Calculated properties

formula, space group, case, method, result
Sc₂AsS, R-3m, -, r2SCAN, plasma energy (a) 4.8 eV; plasma energy (c) 5.1 eV
Zn₂CuCa₂As₃, P6₃/mmc, at 300 K, r2SCAN, median speed (heat carriers along the worst direction) 2.0 km/s; median lifetime (heat carriers along the worst direction) 24 ps
Zn₂Pt₂La, I4/mmm, -, r2SCAN, superconducting temperature at other mu star (0.10) 0.72 K; superconducting temperature at other mu star (0.16) 0.20 K
Y₂Te₃, Fddd, at 600 K, r²SCAN+rVV10, frequency below which heat is carried in 100 nm grains (50%) 35 cm-1; frequency below which heat is carried in 100 nm grains (90%) 100 cm-1